DFT results

| formula | space group | case | theory | remark | result |
|---|---|---|---|---|---|
| hydrogenated amorphous silicon nitride (SiN:H) with 20% H (modelled as Si44N62H26) | - | one CO molecule, at one cell's lowest site, centred 2.26 Å from the nearest atom of the undisturbed glass, closest contact C to H 2.28 Å | rev-vdW-DF2 on r2SCAN+rVV10 geometries | not checked against measurements; the glass is a bond-switching model; for the intact gas, which may also react with the glass | energy of solution from the gas phase (negative if energetically favourable) 0.04 eV |
| HCOOH(ads) → CHOH(ads) + O(ads) on Mo(110) at a F precoverage of 10.7 nm⁻² | - | 1.12 nm² of surface per periodic cell | harmonic transition-state theory on r2SCAN+rVV10//rev-vdW-DF2 | the same calculation in rev-vdW-DF2 missed its lab check on clean surfaces' barriers; the layer has a lower arrangement that the search missed; the layer rearranges into a higher form than its reference, and a lower one may exist; the barrier may be far too high, as the top wasn't joined to the reactant; any barrier to entering the layer is left out; no saddle, as the path falls straight to the products | log₁₀ of the reaction probability per gas-surface collision at 300 °C, without blocking by the layer 0.0 |
| amorphous In-Ga-Zn oxide (In:Ga:Zn = 1:3:2) | - | Ga atom (bonded to 4 O at 1.82 to 1.90 Å) (the higher in coupling of 2 such), defect-free, quenched sample 1 | r2SCAN | such values missed their lab check; a learned potential made the glass | C_Q (e²qQ/h) of ⁷¹Ga 26.8 MHz; asymmetry parameter η of the electric field gradient tensor 0.15 |
| reaction ZrF4(g) + Si2H6(g) → Zr(SiH3)F3(g) + SiH3F(g) | - | - | ωB97X-D3(BJ) | - | reaction entropy change ΔS at 298 K and a pressure of 1 bar 20.3 J/(mol K); ΔZPE_rxn 0.6 kJ mol⁻¹ |
| pre-reaction complex of the gas-phase protolysis Al(CH3)3 + H2O2 → Al(CH3)2(OOH) + CH4 | - | spin-zero state | r2SCAN-D4//ωB97X-D3(BJ) | not checked against measurements | enthalpy change from the free reactants at 298 K -68.9 kJ mol⁻¹ |
| SiHCl2 adsorbed at the (011) face of IrSi with Si termination (axis convention b < a < c) | - | - | RPBE//rev-vdW-DF2 | the same calculation in rev-vdW-DF2 missed its lab check; some starts fell apart, so it may be short-lived | ΔEf (vs. HCl(g), SiH4(g), H2(g)) -2.30 eV |
| bare W(110) vs. amorphous Si3N4 (4.3 nm⁻² NH2, 4.3 nm⁻² NH) | - | initial uptake of bis(cyclopentadienyl)dimethylhafnium after the inhibitor (dimethylamino)trimethylsilane (100 Pa; a layer with a one-molecule gap in each cell wherever it stays), precursor partial pressure 10 Pa | transition-state theory on rev-vdW-DF2//r2SCAN+rVV10 (no better than guessing on published processes) | this method missed its lab check on sticking probabilities; first steps on ideal surfaces, not a film's selectivity; one patch of a glass that a learned potential made; the limits are for a further step that takes 1 s or no time; the slab has a lower form; this approach missed its lab check on selectivity; uptake on W(110) may be too high | lower bound on the orders of magnitude by which uptake is faster on W(110) than on Si3N4 at 350 °C 4.8; upper bound of log_10(r_W(110)/r_Si3N4), r = uptake rate, at 350 °C 8.7 |
| Gd,Nb-codoped polar orthorhombic ZrO2 (Pca2₁) with 12.5% Gd and 12.5% Nb on the cation sites | - | zero pressure, single Zr24Gd4Nb4O64 SQS realization, uniform (no nucleation or domain walls) switching through the tetragonal phase | HSE06 on r2SCAN+rVV10 geometries | not checked against measurements | polarization reversal barrier 15.5 meV per formula unit |
| vanadium–rubidium neutral-atom pair in isolation | - | spin treatment: unrestricted, state: lowest found | scalar-relativistic r2SCAN | - | ⟨S²⟩ at 0.25 Å 0.00; ⟨S²⟩ at 0.3 Å 2.01; ⟨S²⟩ at 0.35 Å 2.01; ⟨S²⟩ at 0.4 Å 2.01; ⟨S²⟩ at 0.45 Å 2.04; ⟨S²⟩ at 0.5 Å 2.04 |
| the reaction CH2OH* → CHOH* + H* on Ru(10-15) | - | - | r2SCAN+rVV10//rev-vdW-DF2 | not checked against measurements | reaction energy for separately adsorbed reactants and products -0.16 eV |
| amorphous oxide with a metal composition of In:Ga:Zn = 2:1:2 | - | Zn atom (neighbours O at 1.91, 1.97 and 1.99 Å; H at 1.79 Å; nearest metal In at 2.94 Å; 1.79 Å from the defect) at an O vacancy holding two H (charge +1; as two H on metals; the missing O was bonded to 3 In and 1 Zn; nearest metals In at 2.0 Å, Zn at 2.1 Å, In at 2.3 Å, In at 2.5 Å and Zn at 3.6 Å) | HSE06 on r2SCAN geometries | a learned potential made the glass; the structure isn't a minimum in HSE06; this form is never the stable one in HSE06 | site-projected s spin magnetisation (PAW sphere) 0.001 electrons; p-orbital spin population in the atom's PAW sphere 0.005 electrons; d-orbital spin population in the atom's PAW sphere 0.005 electrons |
| 4H-carborundum | P6_3mc | point defect Co_Si, Si_h site, net magnetic moment 4 μB when the charge is -1 and 3 μB when it is -2 | r2SCAN | the spin is unsure; such values missed their lab check | energy released on relaxing charge state -1 from the equilibrium geometry of charge state -2 to its own 0.22 eV; Huang–Rhys factor S for relaxation in charge state -1 from the geometry of charge state -2 2.5; energy of the effective phonon mode at charge -1, 1D configuration coordinate for the -1/-2 transition 74 meV; energy released on relaxing charge state -2 from the equilibrium geometry of charge state -1 to its own 0.22 eV; Huang–Rhys factor S for relaxation in charge state -2 from the geometry of charge state -1 2.5; energy of the effective phonon mode at charge -2, 1D configuration coordinate for the -1/-2 transition 75 meV |
| clean Al(110) surface after uptake of 2.2 Br atoms/nm² | - | simulation cell with a 0.90 nm² cross-section parallel to the surface | r2SCAN+rVV10 | - | mean Bader charge per added bromine atom bonded to 1 Al -0.79 e; d(Br-Al), mean for added Br bonded to 1 Al 2.305 angstrom |
| gaseous SiMe3(CF3) | - | name: trimethyl(trifluoromethyl)silane | PBE0-D3(BJ)//ωB97X-D3(BJ) | not checked against measurements | first vertical ionization energy 10.81 eV; first adiabatic ionization energy 9.54 eV |
| bare non-crystalline InGaZnO4 | - | N atom (bonded to 3 H, and to Zn of the surface; donating an H bond to O) of intact adsorbed NH3, areal coverage of 0.86 per square nanometer | r2SCAN on r2SCAN+rVV10 geometries | one small patch, and a learned potential made the glass | net Bader charge of the nitrogen atom in the ground state -1.29 e; final-state partial charge on N from Bader analysis, including the charge of the core hole -1.26 e; core-hole-induced increase in the adsorbate's Bader electron count (overestimates CT) 0.23 |
| the gas-phase ion-pair formation e⁻ + TiCl(OMe)3 → TiCl(OMe)2⁺ + OCH3⁻ + e⁻ | - | - | r2SCAN-D4//ωB97X-D3(BJ) | not checked against measurements | thermochemical threshold Eth(0 K) 9.80 eV |